MgPbSe2 (space group P4/mmm)
functional: HSE06
remark: doubtful: it includes the strain energy of another functional's geometry
formation energy per atom: -0.87 eV per atom